First-principles data

At the rev-vdW-DF2 level, MoCp(CO)(NO) adsorbed on Mo(321) (remark: some starts fell apart, so it may be short-lived) shows a C-O bond length within the adsorbate of 1.44 Å, a Mo-N bond length within the adsorbate of 2.09 Å and a N-O bond length within the adsorbate of 1.42 Å.
According to PBEsol on rescaled r2SCAN geometries, a free-standing 0.66 nm thick (111) film of Rh in Fm$\bar{3}$m (3 monolayers) has a density of states at the Fermi level of 1.52 states/(eV atom).
At the r2SCAN ΔSCF level, an O atom (of a hydroxyl; neighbours Ga at 2.01 Å (which has 5 O), Zn at 2.05 Å (5 O), Ga at 2.14 Å (5 O); H at 1.000 Å; 1.0 Å from the defect) at interstitial H (charge -1; as a hydroxyl; nearest metals Zn at 2.5 Å, Ga at 2.5 Å, Ga at 2.6 Å, Ga at 2.8 Å and Ga at 3.2 Å) in amorphous In-Ga-Zn-O (In:Ga:Zn = 2:3:1) (remark: a learned potential made the glass; metals trap two of the electrons, and in HSE06 such forms are almost never as stable as charge +1; without the cell's charged background, about 0.2 eV higher per unit of positive charge) shows a core-level O 1s binding-energy shift (relative to its element's mean in the defect-free film) of 1.25 eV.
At the r2SCAN+rVV10 level, Me3SiCl on pristine Cu$_2$O(111) (0.81 intact molecules per nm²) (remark: at best metastable, as a reacted form is lower in r2SCAN+rVV10) shows a shortest bond from adsorbate Cl to surface Cu of 2.21 Å, a largest change in Si-Cl bond length on adsorption of 0.081 Å and a largest change in Si-C bond length on adsorption of -0.013 Å.
At the ωB97M-V//ωB97X-D3(BJ) level, the gas-phase dissociation ZnEtF⁻ → ZnEt + F⁻ (remark: not checked against measurements; the ion is at best metastable; a dipole-bound anion wouldn't show in this basis) shows a dissociation energy at 0 K of 2.12 eV.
According to rev-vdW-DF2, CF2 adsorbed on bare RuAl(110) (coverage 1.00 per nm², reacted: split into CF (on Ru) and F (on Al), 1 C-F bond opened) (remark: the same calculation in r2SCAN+rVV10 missed its lab check; other products may be lower) has a reactive adsorption energy from the gas (negative if exothermic) of -4.33 eV.
According to transition-state theory on rev-vdW-DF2//r2SCAN+rVV10, tetrakis(ethylmethylamido)hafnium adsorbed on AlN(0001) with 75% of the surface Al atoms bearing NH$_2$ and 25% bearing NH$_3$ (1.00 nm² supercell) (remark: not checked against measurements; crowded by its periodic images; the polar slab has an unscreened field) has a Arrhenius activation energy of molecular desorption (250 °C) of 0.78 eV, a log10 of the rate constant of molecular desorption in s⁻¹ (150 °C) of 10.6 and a log10 of the rate constant of molecular desorption in s⁻¹ (250 °C) of 12.4.
According to r2SCAN+rVV10, parallel bilayer InSe at the midpoint of the sliding path from AbbA BccB to AbbA CaaC (+2% in-plane biaxial strain, sites labeled bottom to top, uppercase for anions and lowercase for cations) (remark: not checked against measurements) has an energy relative to AbbA BccB stacking of 21.90 meV per unit cell and an interlayer spacing between the facing atomic planes of 3.229 Å.
At the r2SCAN+rVV10 level, an isolated slab with 5 metal-atom layers built from bulk P42/nmc ZrO$_2$ in the (101) orientation (indices referred to a 3.6 × 3.6 × 5.2 Å cell, in-plane lattice parameters optimized, as-cut areas used, clean surfaces) (remark: not checked against measurements) shows a spacing between cation layers 1 and 2 (counted from the surface, mean of both faces) of 3.006 Å and a spacing between cation layers 2 and 3 (counted from the surface, mean of both faces) of 3.069 Å.
At the HSE06 level, CaRhIn$_4$ in Pmma (r2SCAN-relaxed structure, b < c < a) shows a product ρλ of resistivity and mean free path (constant mean free path, along a) of 41.4 ×10⁻¹⁶ Ω m², a product ρλ of resistivity and mean free path (constant mean free path, along b) of 19.8 ×10⁻¹⁶ Ω m², a product ρλ of resistivity and mean free path (constant mean free path, along c) of 35.1 ×10⁻¹⁶ Ω m² and a product ρλ of resistivity and mean free path (constant mean free path, from the conductivity's mean over directions) of 29.1 ×10⁻¹⁶ Ω m².
At the ωB97M-V//ωB97X-D3(BJ) level, the gas-phase fragmentation [Ir(OAc)$_2$]⁺ → [Ir(OAc)]⁺ + OAc (remark: not checked against measurements) shows a dissociation energy at 0 K of 4.75 eV.
At the r2SCAN+rVV10//rev-vdW-DF2 level, *CO$_2$ → *CO + *O on t-MoSi$_2$(112) (tetragonal phase, Si-terminated) (remark: not checked against measurements) shows a reaction energy (each species adsorbed separately) of 0.05 eV.
According to optB88-vdW//rev-vdW-DF2, I atom transfer from adsorbed SiFI to the Si-terminated CoSi$_2$(111) surface, leaving SiF* (remark: not checked against measurements) has a reaction energy (each species adsorbed separately) of -0.18 eV.
At the PBEsol level, substitutional B on the C site in 4H-SiC in P6$_3$mc (4H, site C_k, charge 0, 2S = 1) (remark: rough, as its electronic state depends on the k-points) shows a distance from B to Si (the nearest Si) of 1.92 Å and a distance from B to Si (the 2nd to 4th nearest Si) of 1.94 Å.
At the HSE06 level, missing N atom near the interface of a Si$_3$N$_4$ film on Si(111) (distance to interface 2 = 2.9 Å, in a-Si$_3$N$_4$, Si coordination number 3) (remark: one site in one model; includes a wider rearrangement of the stack; this method missed its lab check; includes rebonding) shows a mass-weighted displacement ΔQ between the charge states (+1/-1) of 17.3 amu^½ Å.
At the LAK on r2SCAN geometries level, an O atom (bonded to 3 In and 1 Zn at 2.02 to 2.21 Å) in amorphous In-Ga-Zn oxide (In:Ga:Zn = 2:1:1) (defect-free, quenched sample 1) (remark: such values missed their lab check; a learned potential made the glass) shows a quadrupole coupling C_Q of ¹⁷O of 1.83 MHz.
According to transition-state theory on ωB97M-V//PBE0-D3(BJ), the gas-phase reaction InMe2(OiPr) + H2O → InMe2(OH) + iPrOH (remark: not checked against measurements; the saddle lies below the separated products; the reactants first form a complex; the barrier from the reactants' complex may be much higher) has a log10 of the rate per molecule in s⁻¹ under 100 Pa of the co-reactant (300 °C) of 6.8 and a log10 of the rate per molecule in s⁻¹ under 100 Pa of the co-reactant (400 °C) of 6.1.
At the ωB97M-V//ωB97X-D3(BJ) level, the reaction GeHFCl(g) → GeHCl(g) + F(g) (remark: not checked against measurements) shows a bond dissociation energy at 0 K of 3.76 eV.
According to transition-state theory on HSE06-D3(BJ)//r2SCAN+rVV10, trichloro(propyl)silane adsorbed on amorphous SiO$_2$ surface with an OH density of 4.1 nm⁻² (1.45 nm² surface unit cell, gas-phase pressure of 10 Pa) (remark: not checked against measurements; one patch of a glass that a learned potential made; the slab has a lower form) has a log10 of the equilibrium fractional coverage by the intact molecule, ignoring reactions (250 °C) of -5.0.
At the r2SCAN + Boltzmann transport level, MnP-type NiSi(010) with one N adatom per surface cell (114 Å² surface supercell) (remark: this method missed its lab check on pure metals) shows a diffuseness 1 - p of electron scattering (share of drift momentum lost, 0 if specular) of 0.737, an added resistivity times thickness per surface of a thick film (averaged over current directions) of 15.98 μΩ cm nm, an added resistivity times thickness per surface of a thick film (current along [100]) of 12.63 μΩ cm nm, an added resistivity times thickness per surface of a thick film (current along [001]) of 19.33 μΩ cm nm, a diffuse-scattering cross-section per defect of 39.2 Å² and a rise in resistivity times thickness over the clean surface's, scaled to one defect per nm² of 8.50 μΩ cm nm.
At the r2SCAN+rVV10 level, oxygen-deficient ferroelectric o-phase Hf$_{0.25}$Zr$_{0.75}$O$_2$ (Pca2_1), uncompensated, O-site vacancy fraction 1.56% (stress-free boundary conditions, one quasirandom Zr$_{24}$Hf$_8$O$_{63}$ simulation cell, whole-cell polarization switching that swaps polar and spacer layers) (remark: not checked against measurements) shows a switching barrier of 50.9 meV per formula unit, an energy of the reversed state relative to the start, with the dopants left in place of 8.5 meV per formula unit and a spontaneous polarization (half the charge switched along c) of 54.4 μC/cm².
At the RPBE ΔSCF on r2SCAN+rVV10 geometries level, an O atom (bonded to 3 Ir of the surface) of adsorbed atomic O on bare Ir(111) (coverage 0.98 per nm²) shows a core-level O 1s binding energy (from the Fermi level, calibrated to one measured line) of 530.32 eV.
At the a collision-limit estimate on r2SCAN-D4//PBE0-D3(BJ) level, the gas-phase reaction Cu(hfac)(C2Me2) → Cu(hfac) + butyne (C2Me2: 2-butyne, butyne: 2-butyne, hfac: hexafluoroacetylacetonato) (remark: not checked against measurements) shows a log10 of an upper bound on the high-pressure rate constant in s⁻¹ (200 °C) of -4.1, a log10 of an upper bound on the high-pressure rate constant in s⁻¹ (300 °C) of -0.1 and a log10 of an upper bound on the high-pressure rate constant in s⁻¹ (400 °C) of 2.7.
According to ωB97M-V//ωB97X-D3(BJ), the gas-phase dissociation La(iPr-fmd)2⁺ → La(iPr-fmd)⁺ (rearranged) + iPr-fmd (iPr-fmd: N,N'-diisopropylformamidinato) (remark: not checked against measurements) has a dissociation energy at 0 K of 5.36 eV.